{"compound": "monoclinic SnGeSi6O16", "space_group": "C2/m, No. 12", "method": "LDA", "remark": "doubtful: it includes the strain energy of another functional's geometry", "heat of formation [eV per atom]": -2.84}
{"compound": "orthorhombic Sn3Ge3Se3TeS2", "space_group": "Amm2, No. 38", "method": "RPBE", "remark": "doubtful: it includes the strain energy of another functional's geometry", "heat of formation [eV per atom]": -0.16}
{"compound": "alpha-GeSe", "space_group": "Pnma", "method": "GGA-PBEsol", "remark": "doubtful: it includes the strain energy of another functional's geometry", "heat of formation [eV per atom]": -0.23, "experiment": "formation enthalpy = -50.3 kJ/mol (298.15 K, fluorine combustion calorimetry)"}
{"compound": "beta-GaS", "space_group": "P63/mmc", "system": "sheet, 1 layer", "method": "optB88-vdW", "remark": "doubtful: it includes the strain energy of another functional's geometry", "heat of formation [eV per atom]": -0.73}